Simulation summary

Compound  Space group  Case  Theory  Remark  Result
PbGe  F-43m  -  PBEsol  -  D_calc 7.397 g/cm^3; mean nearest-neighbour (NN) spacing 2.732 Å; unit cell dimension a 6.310 Å; shortest Pb nearest-neighbor distance 2.732 Å
Al4SbPS3  P-6m2  -  PBE  -  unit cell dimension a 7.668 Å; length of lattice vector c 3.732 Å; D_calc 3.119 g/cm^3; mean nearest-neighbour (NN) spacing 2.457 Å; shortest P–X distance (X in the first shell) 2.359 Å; longest P–neighbour distance in the first coordination sphere 2.359 Å
GaMn3  Pm-3n  +1% uniaxial strain along [111], other dimensions held  PET-OMat-S (machine-learned potential)  -  E(ε) − E(0) 1.047 meV/atom; uniaxial stress (+ tensile, − compressive) 2.841 GPa
CuO  Cmce  -  LDA  doubtful: it includes the strain energy of another functional's geometry  structural energy difference relative to the P4/nmm form -38.92 meV/atom
ordered Al0.75In0.25  Pm-3m  -0.75% biaxial strain in the (111) plane  PBE  -  calculated band gap Eg 0.0 eV
GeSe  -  nanosheet, +2% uniaxial strain in its plane, at right angles to a shortest lattice vector, other dimensions held  HSE06  -  EA 3.2 eV
Sn3ZnO4  Cm  -  rev-vdW-DF2  doubtful  harmonic mean of the directional hole effective masses 3.709 m_e
ordered Sc0.75In0.25N  R-3m  -  AM05  -  cell volume per atom 12 A^3/atom